fluorite-type CoSi2 (space group Fm-3m) (-1.5% biaxial strain in the (001) plane) was studied in DFT (PBEsol), where its mean density of states in a window of roughly ±0.2 eV centred on E_F equals 0.338 states/eV per atom, its average Fermi velocity equals 7.502 10⁵ m/s, its energy difference ΔE with respect to the unstrained lattice equals 4.353 meV atom⁻¹ and its average in-plane stress (tensile positive) equals -3.494 GPa. IrGe (space group Pnma, #62) was studied in DFT (PBEsol), where its mean density of states in a window of roughly ±0.2 eV centred on E_F equals 0.564 states/eV per atom.